Formula, Space group, Case, Functional, Remark, Result
V5Al, Cmmm, under 5 GPa pressure, HSE06, -, volume 13.1 Å^3/atom
Ti3Ta2NbCu3Ru3, Cmm2, -, vdW-DF3-opt1, -, "near-Fermi-level density of states (DOS, window half-width ≈ 0.4 eV) 0.702 states/eV per atom"
K4Pb2S2TeSe, Pm, -, r2SCAN, -, volume 38.0 Å^3/atom
BaCaLi2P2, P-3m1, -, PET-OMAD-S (machine-learned potential), without LO-TO splitting, highest optical phonon frequency at Γ 406 cm-1
TaRuCo, P63/mmc, "ε_[0001] = -3%, uniaxial", LDA, -, "near-Fermi-level density of states (DOS, window half-width ≈ 0.2 eV) 0.653 states/eV per atom; ΔE vs. the undeformed cell 16.37 meV/atom; tension-positive uniaxial stress -13.63 GPa"
SrSc2TiO6, P-3m1, -, PBEsol, -, bulk elastic modulus 151 GPa
TaPd2Ni, P4/mmm, -, HSE06, -, volume 14.3 Å^3/atom
Cs3KAu2AsP, Pm, under biaxial strain of -2% in the (001) plane, r2SCAN, -, lowest optical phonon frequency at Γ (imaginary shown as negative) 37.44 cm-1